DFT results

- orthorhombic MgSn3Se4 in Cmmm, no. 65: r2SCAN cell volume per atom 25.8 A^3/atom
- KRbH2I4 in I422: RPA@r²SCAN E_form -0.95 eV/atom
- Ti2V2GeSi in P4mm: PBEsol lowest zone-centre optic mode frequency (negative when imaginary) 142.5 cm⁻¹
- hexagonal ordered Mg0.5Zn0.5O in P-6m2, no. 187, +0.8% uniaxial strain parallel to [1-100]: r2SCAN theoretical VBM–CBM gap 1.77 eV [measured: Mg0.5Zn0.5O (alloy): band gap = 4.5 eV (film)]
- tetragonal ordered SrScIn0.75Ga0.25 in I4mm, no. 107: PET-MAD-S 1.6 (machine-learned potential) incompressibility 37 GPa
- La2InCuSi2 in P-6m2: r2SCAN mean density of states in a window of roughly ±0.2 eV centred on E_F 0.555 states/eV per atom, direction-averaged Drude plasma frequency 3.166 eV, Drude ħω_p (ab-plane component) 3.805 eV, direction-averaged ρλ 21.50 10⁻¹⁶ Ω m², resistivity–mean free path product in the basal plane 15.31 10⁻¹⁶ Ω m²
- tetragonal Zr2AgCu in P4mm, no. 99: MS-PBEl E_form -0.15 eV/atom
- LaInF6 in Fm-3m: PBEsol theoretical direct band gap 6.141 eV